DFT results

Calculations on one zinc atom on free-standing monolayer 1H-WSe₂ with one tungsten vacancy with RPBE on r2SCAN+rVV10 geometries (remark: the same calculation in r2SCAN+rVV10 missed its lab check) yield an E_sheet + E_free atom − E_sheet+atom at the most stable site of 1.73 eV and a lowest-energy-site energy with respect to an adatom on the pristine monolayer of -1.85 eV. With r2SCAN + one-dimensional multiphonon theory with HSE06 coupling, we obtain for the (V_Si–Fᵢ) defect complex in zinc blende SiGe (F-43m) (ordered-alloy cell, N↑ − N↓ equivalent to 1 μB with defect charge 0 and 2 μB with defect charge -1) (remark: the same atoms are lower as another defect; the spin is unsure; from an extrapolated curve; other routes probably dominate; such values missed their lab check badly, and real capture can be far faster) a σ_n (direct multiphonon, 300 K, q = 0) of 2.5e-17 cm². With r2SCAN+rVV10 on r2SCAN geometries, we obtain for cleavage on the (100) plane of HfN (Fm-3m) (cut between atomic planes 2.26 Å apart, with Hf and N outermost on both sides) (remark: not checked against measurements) a relaxed cleavage energy (sum over both faces, 1×1 cell) of 4.01 J m-2, a rigid decohesion energy (sum over both surfaces, no relaxation) of 4.46 J m-2 and an ideal cleavage strength (rigid separation, estimated at the opening where the r2SCAN stress peaks) of 34.9 GPa. With r2SCAN+rVV10, we obtain for zinc-blende AlN co-doped with 2.08% Be on the cation sublattice and 2.08% O on the anion sublattice (cell and ions relaxed to zero stress, single Al₄₇BeN₄₇O SQS cell) an effective coordination number of Al of 4.0, a mean bond distance of Al to its bonded neighbours of 1.888 Å, an effective coordination number of Be of 3.0, a mean bond distance of Be to its bonded neighbours of 1.724 Å, an effective coordination number of N of 4.0 and a mean bond distance of N to its bonded neighbours of 1.885 Å. With ωB97M-V/SMD//B3LYP-D4, we obtain for the first transition state in the aqueous cleavage of the Si-O bond of SiF3-OSi(CH3)3 (a cluster model of a silylated oxide or low-k film) by water (helped by H3PO4) (3 further explicit waters, etchant at 1 mol/L, associative path; at this point: Si-O forms) a Si-O Wiberg bond order (bond to the leaving group) of 0.75, an intrinsic atomic orbital partial charge on the central silicon atom of 2.06 e, an IAO charge on the leaving O of -0.99 e and a WBI of the forming Si–O bond of 0.22. Calculations on a self-supporting film (orientation (001), thickness 1.95 nm) of tungsten silicide WSi₂ (I4/mmm) (15 atomic planes, both surfaces ending in Si 1.29 Å above the adjacent W plane as cut) with PBEsol on rescaled r2SCAN geometries (remark: this method missed its lab check on elements' work functions) yield a work function Φ of 4.53 eV. With r2SCAN+rVV10, we obtain for GaN (wurtzite), Gd content 8.33% of cation sites (stress-free, single Ga₄₄Gd₄N₄₈ special quasirandom structure, collective polarization reversal through the hexagonal-BN-like intermediate) a P_sp (half the switching charge along c) of 127.2 μC cm⁻², an average relative displacement of anions and cations on polarization reversal of 1.261 Å and an effective anion charge averaged over the switching path of -2.98 e. With transition-state theory on r2SCAN+rVV10, we obtain for the reaction N-SiH2I* + NH2 → N-SiHI* + NH3 (hydrogen abstraction by a radical; following N-H* + SiH2I2 → N-SiH2I* + HI; the grafted Si is bonded to one NH of the surface) on β-Si₃N₄(0001) slab with 6.0 NH₂ and 6.0 NH surface sites per nm² (calculated in a cell of 1.50 square nanometers) (remark: not checked against measurements) a log10 of the barrier-crossing rate in s⁻¹ per vacant site from the gas phase at 100 °C and 1 Torr of 5.0, a log10 of the barrier-crossing rate in s⁻¹ per vacant site from the gas phase at 200 °C and 1 Torr of 4.6, a log10 of the barrier-crossing rate in s⁻¹ per vacant site from the gas phase at 300 °C and 1 Torr of 4.4, a log10 of the barrier-crossing rate in s⁻¹ per vacant site from the gas phase at 400 °C and 1 Torr of 4.3, a log_10 k(100 °C) for barrier crossing by the adsorbed reactant (k in s⁻¹) of 10.8 and a log_10 k(200 °C) for barrier crossing by the adsorbed reactant (k in s⁻¹) of 10.9.